vdW-DF3-opt1 predicts that NaCsS in P-6m2, #187 has a c13 of 8.49 GPa, a c33 of 32.81 GPa, a c44 of 8.91 GPa, a Poisson's ratio from the Hill-averaged bulk and shear moduli of 0.285, a longitudinal sound velocity vl (polycrystalline) of 3.312 km s⁻¹ and a S-wave velocity of the polycrystalline material of 1.815 km s⁻¹.

DFT-HSE06 gives Ga3In2P2As3 in Imm2, #44 (under biaxial strain of +2% in the (001) plane) a cell volume per atom of 24.5 A^3/atom.

DFT-PBEsol predicts that Ga2Mo5Hf in P-4m2, #115 has a cell volume per atom of 15.4 A^3/atom.

DFT-HSE06 predicts that InW3 in Pm-3n, #223 (remark: without LO-TO splitting) has an ω_max(Γ) of 225 cm-1.